Computed values

| Crystal | Symmetry | Theory | Remark | Result |
|---|---|---|---|---|
| LiBa2AlS4 | No. 11 | r²SCAN+rVV10 | - | electron DOS mass 0.53 m₀; smallest principal value of the conduction-band effective mass tensor 0.35 m₀; largest principal value of the conduction-band effective mass tensor 0.86 m₀; energy separation to the next conduction band at the CBM 1.29 eV; valence-band DOS effective mass 1.84 m₀; minimum eigenvalue of the hole effective-mass tensor 0.37 m₀ |
| KCaAs | P4/nmm | r²SCAN+rVV10 with independent particles and r²SCAN+rVV10's gap, where absorption reaches 1 per μm | by direct transitions alone, 0.23 eV above the indirect gap | photon energy at α = 1 × 10⁴ cm⁻¹ 2.17 eV |
| RbBr3 | R-3m | DFT-r2SCAN | - | volume 35 Å³ per atom |
| NaCaAs | No. 62 | r²SCAN+rVV10 | - | magnetization M 0.0 μB per atom |
| Zr2PTe2 | No. 164 | DFT-PBEsol | - | line resistivity at 8 nm linewidth and 300 K (square cross-section) 49.9 micro-ohm cm |
| CaTiN2 | P4/nmm | r²SCAN+rVV10 with independent particles and HSE06's gap | - | electronic contribution to the relative permittivity at the independent-particle level 6.82; polarization anisotropy of the absorption onset 1.42 eV; maximum theoretical power conversion efficiency (PCE) of a solar absorber layer 500 nm thick 24.0 %; absorption coefficient at 589 nm 6.24 per μm |
| copper vanadium selenide (Cu3VSe4) | No. 215 | DFT-r2SCAN | - | ΔH_f -0.6 eV per atom |
| Cu2ScS4 | No. 164 | DFT-r2SCAN | - | magnetization M 0.0 μB per atom |